{"formula": "Mg₂₅Al₂O₂₈", "sg": "No. 12", "xc": "HSEsol", "net magnetic moment μ [μ_B/atom]": 0.00}
{"formula": "NaPd3P6", "sg": "C2/c", "xc": "a learned potential, on slabs that it relaxed and DFT didn't", "average surface energy of the equilibrium crystal shape from slabs relaxed with a machine-learned potential rather than DFT [J/m²]": 1.14, "relative area of the predominant {hkl} family on the equilibrium crystal shape (ECS), from MLIP-optimized slabs without DFT reoptimization [%]": 46, "flatness of the Wulff construction from slabs optimized with a machine-learned interatomic potential and not with DFT": 1.89, "elongation of the Wulff construction from slabs optimized with a machine learning interatomic potential but not with DFT": 1.03, "Wulff shape sphericity (MLIP-relaxed slabs, no DFT relaxation)": 0.85}
{"formula": "TiRe4Si5", "sg": "Cmmm", "xc": "r²SCAN", "enthalpy of formation [eV atom⁻¹]": -0.54}
{"formula": "Ra₂RuH₆", "sg": "No. 225", "xc": "HSE06", "theoretical min. direct gap [eV]": 3.40}
{"formula": "RuTa4N3", "sg": "P-6m2", "xc": "r²SCAN", "theoretical bandgap energy [eV]": 0.00}
{"formula": "SrSmCuS3", "sg": "Pnma", "case": "interstitial H", "xc": "the study of a defect in HSE06 (with r2SCAN's lattice and size correction)", "remark": "4f levels left out", "HSE06 acceptor ionisation energy of the defect, measured from the top of the valence band [eV]": 1.72, "distance of the deepest charge transition level from the closer band edge, calculated with HSE06 [eV]": 0.47, "interstitial H donor level below the CBM (HSE06) [eV]": 0.47, "HSE06 ΔE_form(H_i, q = +1) at the top of the valence band with the chemical potential taken from H₂ gas [eV]": 0.21}
{"formula": "WNi₅Cu₃", "sg": "No. 25", "xc": "r²SCAN", "D_calc [g/cm³]": 10.92, "energy relative to competing phases [meV per atom]": 39, "cohesive energy [eV atom⁻¹]": 4.76, "density of states at the Fermi level [per eV per atom]": 0.55}
{"formula": "SmCoGe₂", "sg": "No. 71", "case": "(105) slab, ISPIN = 1", "xc": "r²SCAN", "E_vac − E_F [eV]": 3.89}